{"formula": "c-BN", "case": "C(N)–C(B) complex, charge +1, spin 1/2, about Cs symmetry, nucleus: B with 3 N at 1.53 to 1.54 Å and 1 C at 1.72 Å, 1.72 Å from the atom with the most spin", "xc": "PBEsol on HSE06 geometries", "a_iso(¹¹B) [MHz]": 5.22, "dipolar hyperfine coupling T of ¹¹B (A∥ = a_iso + 2T) [MHz]": 7.06, "nuclear quadrupole coupling constant of ¹¹B [MHz]": 0.36, "local spin population from Voronoi analysis [electrons]": 0.062}